| Crystal | Space group | Case | Method | Calculated band gap E_g [eV] |
|---|---|---|---|---|
| tetragonal Mg2Zr2Ti (110) surface | I4/mmm, No. 139 | film thickness 4.3 Å | HSE | 0.00 |